Calculated properties

r²SCAN+rVV10 run on Rh_6 on NH-terminated TiN(111), NH filling every site of the next N layer (remark: an idealized termination; this method missed its lab check; reactions weren't searched for, so a lower one may exist) finished: energy of the surface-bond-breaking configuration relative to the lowest-energy intact configuration = -1.41 eV
HSE06 run on α-quartz SiO2 (P3221, no. 154), carbon–tin complex (C_{Si}–Sn_{Si}), charge +1, spin 1/2, about C1 symmetry, nucleus: O with 2 Si at 1.60 to 1.62 Å, 2.56 Å from the atom with the most spin finished: principal component of A(¹⁷O) with the smallest absolute value = 7.77 MHz, ¹⁷O A-tensor eigenvalue of intermediate magnitude = 7.81 MHz, ¹⁷O A-tensor eigenvalue of largest magnitude = -22.3 MHz, core correction A1c to the ¹⁷O Fermi-contact hyperfine coupling = 8.13 MHz
r²SCAN+rVV10 run on bare Mo(110), reaction [C4H9S]* + SiH3(NiPr2) → NiPr2* + [C4H9S]SiH3 (SiH3(NiPr2) = (diisopropylamino)silane) at a full inhibitor layer of butanethiol (bound by BuSH → C4H9S* + ½ H2; 5.9 per nm²), less one molecule per cell,, 1.54 nm² cell (remark: not checked against measurements; from a constrained structure, not a true saddle) finished: energy of the transition state with respect to the separated reactants = 3.51 eV, barrier height measured from the adsorbed state = 3.91 eV
DD-PBE0 on HSE06 geometries run on diamond cubic Si (Fd-3m), Ga on Si's site next to In on Si's site, charge -1, spin 1/2, about C3v symmetry, nucleus: Si with 4 Si at 2.35 to 2.36 Å, 7.94 Å from the atom with the most spin, mean of 3 alike (remark: the isotropic part lacks core polarization) finished: Fermi-contact hyperfine coupling a for silicon-29 = -8.28 MHz, anisotropic part b of the silicon-29 hyperfine interaction (where A∥ = a + 2b) = -1.54 MHz
r²SCAN on HSE06 geometries run on InGaZnO4 (P2/m), Mg on Zn's site next to interstitial O, Ga and Zn ordered in rows, charge +1, spin 1/2, about Cs symmetry, nucleus: Zn with 4 O at 1.98 to 2.00 Å, 3.08 Å from the atom with the most spin, mean of 2 alike (remark: the isotropic part lacks core polarization) finished: isotropic part of the zinc-67 hyperfine coupling = -1.02 MHz, Zn-67 anisotropic HFCC A_dip (A∥ = A_iso + 2A_dip) = 0.11 MHz
scalar-relativistic ωB97M-V run on an isolated pair of neutral H and Hg atoms, lowest electronic state found, relative to the separate atoms (remark: not checked against measurements) finished: potential energy of interaction with the atoms 1.3 Å apart = 1.220 eV, potential energy of interaction with the atoms 1.4 Å apart = 0.299 eV, potential energy of interaction with the atoms 1.5 Å apart = -0.215 eV, potential energy of interaction with the atoms 1.6 Å apart = -0.467 eV
r²SCAN+rVV10 run on polar orthorhombic (Pca21) HfO2, film constrained in plane to the (011) net of the polar phase, biaxially strained by -3%, in its own energetically favored orientation finished: unit-cell volume per cation site = 32.04 Å³, average in-plane stress (positive = tensile, negative = compressive) = -12.9 GPa
DLPNO-CCSD(T)/CBS//B3LYP-D4 plus ωB97M-V/SMD solvation run on the aqueous cleavage of the Ga-P bond of Ga(OH)2(H2O)-PH2 (a cluster model of GaP) by HF, 2 further explicit waters, etchant at 1 mol/L, a path on which the metal first binds the new group (remark: this method missed its lab check; the metal has fewer neighbors than in many solids, so may react far more easily than its film; the metal may hold too few waters; ωB97M-V's barriers on metals are below measured ones) finished: free energy of activation ΔG_act (25 °C, max. rise from reactants or any prior minimum) = 71.9 kJ mol⁻¹, log₁₀(k_TST/s⁻¹) per bond (25 °C, [etchant] = 1 M) = 0.2
r²SCAN+rVV10 run on Zn-Sn co-doped wurtzite AlN with 8.33% Zn and 8.33% Sn on the cation sites, stress-free, Al40Zn4Sn4N48 SQS supercell, one configuration (remark: not checked against measurements) finished: a = 3.148 Å, c-axis lattice constant = 5.050 Å
r²SCAN run on F on O's site in amorphous In-Ga-Zn oxide (In:Ga:Zn = 3:1:1), at an O site originally bonded to Zn at 2.00 Å, Zn at 2.06 Å, In at 2.12 Å, In at 2.21 Å (remark: a learned potential made the glass; not checked against measurements; one site in one model) finished: ΔE for filling V_O with ½F2 (q = 0 → +1, EF = E_CBM, negative if favorable) = -5.32 eV, ΔE for filling V_O with ½F2 (q = +2 → +1, EF = E_CBM, negative if favorable) = -4.52 eV
r²SCAN ΔSCF run on amorphous Ga2O3 (a-Ga2O3), Ga atom (with a share of the trapped electrons; neighbours O at 1.90, 1.95 and 2.06 Å; nearest metal Ga at 2.63 Å; 1.64 Å from the defect) at an O vacancy (charge 0; the missing O was bonded to 2 Ga; nearest metals Ga at 1.3 Å, Ga at 1.6 Å, Ga at 3.0 Å, Ga at 3.5 Å and Ga at 3.7 Å) (remark: not checked against measurements; a learned potential made the glass; includes a lasting rearrangement of the glass) finished: ΔEB(Ga 2p) with respect to the pristine-film Ga average = 0.24 eV
rev-vdW-DF2 run on bare Ru(0001), ordered monolayer of the thiol C4H10S (R-SH → RS* + ½ H2, R = butyl) (remark: this kind of calculation missed its lab check) finished: optimal packing density among 3.97, 4.54 and 5.29 (lowest energy per molecule) = 3.97 molecules/nm²
rev-vdW-DF2 on r²SCAN+rVV10 geometries run on Zn adatom on free-standing 1L 1H-MoSe2 with a MoSe6 nanopore (one Mo and all six Se bonded to it absent) (remark: the same calculation in r2SCAN+rVV10 missed its lab check; the empty opening is metastable) finished: binding strength at the deepest site, measured from the isolated atom (positive if bound) = 2.89 eV, relative energy of the deepest site (zero: adatom on pristine sheet) = -2.74 eV
r²SCAN-D4//ωB97X-D3(BJ) run on gas-phase formation of SiH2ClN(CH3)2 and SiHCl3 from SiH3N(CH3)2 and SiCl4 via ligand exchange (remark: not checked against measurements) finished: activation enthalpy at 298 K relative to the separated reactants on the singlet surface = 127.2 kJ mol⁻¹
r²SCAN run on amorphous mixed oxide of indium, gallium and zinc in the atomic proportions 1:1:4, In atom (with a share of the trapped electrons; neighbours O at 2.14 and 2.20 Å; nearest metal Zn at 2.62 Å; 3.81 Å from the defect) at an O vacancy holding one H (charge -1; as H on metal; the missing O was bonded to 1 Ga and 2 Zn; nearest metals Ga at 1.9 Å, Zn at 2.0 Å, Zn at 2.5 Å, Zn at 3.5 Å and Zn at 3.6 Å) (remark: not checked against measurements; a learned potential made the glass; metals trap two of the electrons, and in HSE06 such forms are almost never as stable as charge +1; includes a lasting rearrangement of the glass; without the cell's charged background, about 0.2 eV higher per unit of positive charge; with the core hole its sign may differ) finished: In 1s binding energy shift in the initial-state approximation, relative to the In mean in the pristine film = 0.57 eV, defect-induced initial-state shift in the In 1s binding energy of the same atom = 0.55 eV
r²SCAN run on polar Pca2₁ ZrO2 with cation-site fractions of 6.25% Y and 6.25% Nb, in-plane lattice fixed to the polar phase's (001) plane at 0% biaxial strain, most stable orientation of this phase, one Zr28Y2Nb2O64 special quasirandom structure (remark: not checked against measurements) finished: theoretical Eg (counting any defect levels) = 3.60 eV
dielectric-dependent range-separated hybrid r²SCAN run on freestanding monolayer 2H-WS2 under 4% biaxial tension with one W vacancy finished: preferred charge state when the Fermi level lies at the middle of the band gap = 0.00 e, highest thermodynamically stable charge state = 0.00 e, most negative stable charge state = -1 e
LDA run on Nb/N co-substituted polar orthorhombic HfO2, Nb at 3.12% of the cation sublattice and N at 1.56% of the anion sublattice, stress-free cell, one SQS of composition Hf31NbO63N, uniform +P to -P reversal, polar ↔ spacer layers (remark: not checked against measurements) finished: end-point energy difference of the switching path (final minus initial) at fixed dopant arrangement = 2.1 meV per formula unit, Ps = ΔP/2 along the c axis = 57.5 μC/cm²
r²SCAN molecular dynamics run on bare Pt(111), one impact of a neutral 6.8 eV Xe atom, incident at 30° from the normal, on a line that passes 1.11 Å from Pt at the top and 1.77 Å from Pt at the top, slab at 0 K, depths below the host's highest atom, negative above it (remark: one trajectory, not a mean) finished: kinetic energy of the target slab 159.7 fs into the simulation = 2.13 eV, kinetic energy of the target slab 201.7 fs into the simulation = 2.03 eV, kinetic energy of the target slab 237.7 fs into the simulation = 1.51 eV, kinetic energy of the target slab 309.7 fs into the simulation = 1.75 eV, kinetic energy of the target slab 345.7 fs into the simulation = 2.22 eV, kinetic energy of the target slab 387.7 fs into the simulation = 2.51 eV
rev-vdW-DF2 on r²SCAN+rVV10 geometries run on non-crystalline Al2SiO5, reaction Si-O + H2O → Si-OH + H-O of one molecule with one Si-O bond, lowest value found among bonds of this type (remark: barely checked against measurements; a learned potential made the glass; probably about 0.2 eV too low, to judge by coupled cluster on molecules; the search is unsure in glasses with a metal; the attacked bond doesn't fully break) finished: reaction barrier measured from the free molecule and the empty glass = -0.13 eV
r²SCAN run on amorphous In-Ga-O with In:Ga = 1:5, Ga atom (bonded to 4 O; 2.78 Å from the defect) at interstitial H (charge -1; as a hydroxyl; nearest metals Ga at 2.6 Å, Ga at 2.6 Å, Ga at 2.7 Å, Ga at 2.8 Å and Ga at 2.8 Å) (remark: such values missed their lab check; a learned potential made the glass; metals trap two of the electrons, and in HSE06 such forms are almost never as stable as charge +1; includes a lasting rearrangement of the glass) finished: C_Q(⁷¹Ga) = 24.0 MHz, quadrupolar asymmetry = 0.78
RPBE run on the (301)[010] symmetric tilt grain boundary in C11b WSi2 (remark: not checked against measurements) finished: work of separation per unit area = 3.22 J/m2
transition-state theory on r²SCAN+rVV10 run on bare W(110) surface, reaction Mo(NMe2)4 → Mo(NMe2)3* + NMe2* (Mo(NMe2)4 = tetrakis(dimethylamido)molybdenum) at a full inhibitor layer of butanethiol (bound by BuSH → C4H9* + S* + ½ H2; 2.7 per nm²), less one molecule per cell,, supercell area 1.48 nm², p_gas = 10 Pa (remark: not checked against measurements; from a constrained structure, not a true saddle; the inhibitors move aside, over an unknown barrier; the top may be a constrained point on the way into the layer; with estimated vibrations) finished: log₁₀ of the net reaction rate per surface site (s⁻¹) at 150 °C, side reactions ignored = -3.7, log₁₀ of the net reaction rate per surface site (s⁻¹) at 250 °C, side reactions ignored = -4.1, log₁₀ of the net reaction rate per surface site (s⁻¹) at 350 °C, side reactions ignored = -4.3
r²SCAN+rVV10 run on SiH4 adsorbed on GaAs(100)-(2×2), ending in As-S pairs, molecular adsorption, coverage 0.78 nm⁻² finished: slab deformation energy = 0.00 eV, distortion energy of the adsorbate, E_dist,ads = 0.00 eV, interaction energy of the deformed adsorbate and surface = -0.30 eV, nonlocal correlation contribution to the adsorption energy (dispersion) = -0.17 eV, zero-point vibrational energy difference upon adsorption = 0.03 eV, maximum adsorbate vibrational wavenumber (harmonic approximation) = 2253 1/cm
RPBE//rev-vdW-DF2 run on adsorbed cyclo[CH(Si)CHCHCHCH] on the Si-terminated NiSi2(111) surface (remark: the same calculation in rev-vdW-DF2 missed its lab check) finished: E_form (ref. SiH4(g), CH4(g), H2(g)) = 6.85 eV
rev-vdW-DF2//r²SCAN+rVV10 run on a-Si3N4 with an areal density of 4.3 per nm² for NH2 and 4.3 per nm² for NH, reaction Ru(tmm)(CO)3 → Ru(tmm)(CO)2* + CO (Ru(tmm)(CO)3 = tricarbonyl(trimethylenemethane)ruthenium) at a full inhibitor layer of butyltrihydroxysilane (bound by Si(nBu)(OH)3 + NH2* → SiC4H11O3* + NH3; 3.4 per nm²), A = 1.16 nm² per cell (remark: not checked against measurements; from a constrained structure, not a true saddle; its edge-sharing tetrahedra may be unusually reactive; one patch of a glass that a learned potential made; the slab has a lower form) finished: energy of the transition state with respect to the separated reactants = 4.21 eV, barrier height measured from the adsorbed state = 4.68 eV, change in transition-state energy due to the inhibitor (inhibited − uninhibited, most favorable site on each) = 3.23 eV
B2GP-PLYP-D3(BJ)//ωB97X-D3(BJ) run on gas-phase dissociative ionization e⁻ + Ti(CF3)(OMe)3 → Ti(OMe)3 + CF3⁺ + 2 e⁻ (remark: not checked against measurements) finished: thermochemical threshold Eth(0 K) = 11.77 eV
PBEsol run on tetragonal polymorph of HfO2 (P42/nmc) with zirconium replacing 25% of the host cations, stress-free, Hf24Zr8O64 SQS supercell, one configuration (remark: the same calculation in r2SCAN+rVV10 missed its lab check) finished: energy difference from the polar Pca2_1 phase, E − E(Pca2_1) = 62.9 meV per formula unit
scalar-relativistic ωB97M-V run on As + Ba system (two neutral atoms in free space), lowest-lying state found, classical elastic scattering, repulsive part of the interaction, vs. relative kinetic energy (remark: not checked against measurements) finished: σMT(E = 100 eV) = 5.31 Å², σMT(E = 300 eV) = 3.24 Å², σMT(E = 1000 eV) = 1.76 Å², σMT(E = 3000 eV) = 0.922 Å²
PBEsol run on baddeleyite (ZrO2), chlorine–vacancy complex (Cl_{O}–V_{O}), lowest-energy structure on the migration pathway (remark: a rival form or path lies close; not checked against measurements) finished: lowest eigenvalue of the elastic dipole tensor in charge state +1, with the Fermi level at the VBM (positive for lattice expansion) = -3.8 eV, middle of the three eigenvalues of the elastic dipole P, charge state q = +1, Fermi level pinned at the VBM, P > 0 for expansion = 3.5 eV, maximum eigenvalue of the elastic dipole tensor Pij for q = +1 and EF = E_VBM (positive = expansive) = 14.5 eV
DD-PBE0 on r²SCAN geometries run on Al_i in Si-rich a-SiN:H with 13 at.% H, charge state +3, EF at midgap, averaged over the lowest-energy site of each cell (remark: not checked against measurements; the glass is a bond-switching model) finished: solution energy referenced to the isolated Al atom = 0.06 eV
r²SCAN run on amorphous Ga-Zn-O with Ga:Zn = 1:1, O atom (bonded to 2 Ga and 1 Zn; 2.65 Å from the defect) at an O vacancy (charge +2; the missing O was bonded to 1 Ga and 2 Zn; nearest metals Ga at 1.8 Å, Zn at 2.1 Å, Zn at 2.2 Å, Ga at 3.2 Å and Zn at 3.5 Å) (remark: not checked against measurements; a learned potential made the glass; without the cell's charged background, about 0.2 eV higher per unit of positive charge; with the core hole its sign may differ) finished: O 1s binding energy shift in the initial-state approximation, relative to the O mean in the pristine film = -0.62 eV, defect-induced initial-state shift in the O 1s binding energy of the same atom = 0.12 eV